r2SCAN molecular dynamics gives the recoil ejection of Cu from the surface of (111) face of Cu2O with no adsorbed species (4.418 eV Cu recoil perpendicular to and away from the surface, site 1.23 Å below the outermost atom, 1 Cu–O surface bond, cell area 1.24 nm², 0 K, one run) (remark: may be off, as the trajectory didn't conserve energy well) a rise of the Cu (at 15.23 fs) of 0.55 Å, a rise of the Cu (at 31.24 fs) of 1.08 Å, a rise of the Cu (at 45.57 fs) of 1.53 Å, a rise of the Cu (at 63.57 fs) of 2.03 Å, a rise of the Cu (at 84.57 fs) of 2.54 Å and a rise of the Cu (at 108.57 fs) of 3.03 Å.

r2SCAN molecular dynamics predicts that the recoil ejection of Cu from the surface of adsorbate-free Cu(110) (one trajectory, outermost Cu atom holding 7 Cu-Cu bonds to the surface given 10.89 eV at 50° from the outward surface normal, random unshadowed azimuth, cell area 0.72 nm², T = 0 K) (remark: may be off, as the trajectory didn't conserve energy well) has a rise of the Cu (at 134.02 fs) of 3.51 Å and a rise of the Cu (at 173.85 fs) of 4.01 Å.